- (10$\bar{1}$0)-oriented AlN whose outermost Al atoms each carry one NH$_2$ and whose outermost N atoms each carry one H, O atom (in C5H7O2, which has no bond to the surface; bonded to C; accepting 3 H bonds from N; one of 2 alike) of reacted acetylacetone (enol) (split into C5H7O2 (with no bond to the surface) and H (on N)), surface coverage 1.08 nm⁻²: r2SCAN+rVV10 (remark: other products may be lower) O-C bond distance 1.26 angstrom, shortest d(H···A) of the accepted N–H···A hydrogen bonds 2.08 angstrom, height above the topmost non-hydrogen atom of the adsorbate-free surface 0.8 angstrom